Crystal & Space group & System & Functional & Result & experiment \\
\hline
Ir$_2$CoRuSi$_8$ & P2/m & - & DFT-LDA & calculated energy band gap 0.00 eV & - \\
CdMgSSe & P3m1 & - & DFT (PBEsol) & formation enthalpy -0.96 eV/atom & - \\
TiGeO$_4$ & Cmmm & +0.8% (001) biaxial strain & GW (G0W0@PBE) & calculated direct band gap 2.767 eV & - \\
ordered NiSi$_{0.25}$Ge$_{0.75}$ & Pm & +2% (001) biaxial strain & PET-OMAD-S (machine-learned potential) & volume 13.0 Å³ per atom & - \\
ordered PbS$_{0.2}$Se$_{0.8}$ & I4/mmm & -0.75% (110) biaxial strain & DFT (PBEsol) & (110) out-of-plane strain 0.126 % & - \\
CoRu$_3$ & Immm & - & DFT (PBEsol) & mass density 11.72 g/cc; mean NN distance 2.430 Å; cell length a 2.699 Å; cell parameter along the b axis 4.267 Å; lattice parameter c 8.913 Å; mean distance d$_{avg}$ of the 14 nearest atoms from the Co site 2.725 Å & - \\
Pb2Zn2STe3 & Pm & - & HSE06 hybrid DFT & calculated energy band gap 0.75 eV & - \\
cubic BaTiO3 & Pm-3m & -3% biaxial strain in the (111) plane & GLLB-SC & calculated energy band gap 3.58 eV & unstrained BaTiO3 (Pm-3m): band gap 3.41 eV (thermal gap from high-temperature equilibrium conductivity (above 600 C), conductivity minimum vs PO2) \\